Formula	Symmetry	Case	Functional	Remark	Result
single interstitial Ga atom in a-Si3N4	-	cell average, taking the minimum-energy configuration from each cell	HSE06 on r2SCAN geometries	not checked against measurements; a learned potential made the glass; the guest binds to a flaw of the glass in some cells; charge or spin leaves the guest in some cells	ε(+/0) − Ev 2.92 eV
3C-silicon carbide	F-43m, no. 216	Li dopant on a C site	DD-RSH-CAM	a charge may not be stable	ε(3+/2+) − Ev 1.49 eV; Ec − ε(3+/2+) 0.95 eV; ε(2+/+) − Ev 1.66 eV; Ec − ε(2+/+) 0.78 eV; ε(+/0) − Ev 2.33 eV; Ec − ε(+/0) 0.12 eV
α-quartz silica	-	As–H defect pair (As(Si)–H(i)), overall spin moment 0 μB when the defect charge is +2, 1 μB when it is +1	HISS	it has rearranged away from the named sites; one charge is never the lowest (negative U); the pair isn't bound at some charges; this method missed its lab check	ε(2+/+) − Ev 3.75 eV; Ec − ε(2+/+) 5.22 eV
free-standing InSe monolayer with an Li adatom	-	-	r2SCAN+rVV10	a shallow level, mostly set by the cell's size; depends on the cell's size; such values missed their lab check	ε(+/0) − Ev 1.71 eV; Ec − ε(+/0) 0.36 eV; charge-state transition energy E(+1/0) on the absolute vacuum scale -4.56 eV